With DFT (LDA), we obtain for BiLaCaTe (space group R3m, no. 160) an E_form of -1.33 eV per atom.
Calculations on CuRu2W (space group Cmcm, no. 63) with optB88-vdW (remark: doubtful: it includes the strain energy of another functional's geometry) yield an E_form of 0.11 eV per atom.
With DFT (LDA), we obtain for RbTaN2 (space group R-3m) (remark: doubtful: it includes the strain energy of another functional's geometry) an E_form of -1.04 eV per atom.
Calculations on Pt2Nb (space group I4/mmm, no. 139) with DFT-PBEsol yield an E_form of -0.69 eV per atom.
With DFT (r2SCAN), we obtain for AuGaO3 (space group Cmmm, no. 65) an E_form of -1.09 eV per atom.
With DFT (r2SCAN), we obtain for TaLaPbSrO6 (space group Cm, no. 8) an E_form of -2.94 eV per atom.
Calculations on GaIn3N4 (space group R3m, no. 160) with PET-OMat-S (machine-learned potential) yield an E_form of -0.05 eV per atom.
Calculations on HfZr3CN3 (space group I4mm, no. 107) with SG4 yield an E_form of -1.69 eV per atom.
Calculations on Ba2SrCl6 (space group P-62m) with AM05 (remark: doubtful: it includes the strain energy of another functional's geometry) yield an E_form of -2.49 eV per atom.
Calculations on SrLa2TiO6 (space group C2/m) with r²SCAN+D3(BJ)-ATM yield an E_form of -3.50 eV per atom.
With DFT (LDA), we obtain for TiZrSe2Te2 (space group P3m1, no. 156) (remark: doubtful: it includes the strain energy of another functional's geometry) an E_form of -0.99 eV per atom.
With DFT (LDA), we obtain for Pt2Hf2Se7Te (space group P3m1, no. 156) (remark: doubtful: it includes the strain energy of another functional's geometry) an E_form of -0.83 eV per atom.
Calculations on Cu2LaP2 (space group P-3m1, no. 164) with hybrid DFT (HSE06) (remark: doubtful: it includes the strain energy of another functional's geometry) yield an E_form of -0.76 eV per atom.
Calculations on PdNiCo (space group Imm2, no. 44) with hybrid DFT (HSE06) yield an E_form of -0.25 eV per atom.
With DFT (r2SCAN), we obtain for Zn3PI3 (space group Pm) an E_form of -0.66 eV per atom.
With rSCAN, we obtain for PbCaSe2 (space group P4/mmm, no. 123) an E_form of -1.48 eV per atom.
Calculations on CuMg4Si (space group I422, no. 97) with DFT (r2SCAN) yield an E_form of -0.07 eV per atom.
With r²SCAN+rVV10, we obtain for Ni5GeSn (space group P4/mmm) an E_form of -0.14 eV per atom.
Calculations on Au2SiS3 (space group Cmc21) with rVV10 yield an E_form of -0.37 eV per atom.
With hybrid DFT (HSE06), we obtain for CoScSi (space group P4/nmm, no. 129) an E_form of -0.71 eV per atom.
Calculations on AlMoSb (space group I4mm, no. 107) with RPA@r²SCAN yield an E_form of -0.22 eV per atom.
Calculations on Ta2Nb2AsBi3 (space group Pmm2, no. 25) with DFT-PBEsol yield an E_form of 0.16 eV per atom.
With SevenNet-l3i5 (machine-learned potential), we obtain for Ag4SiGeSe2S4 (space group Cm) an E_form of -0.27 eV per atom.
With rMS-RPBEl, we obtain for RbKSeS (space group P3m1) an E_form of -0.94 eV per atom.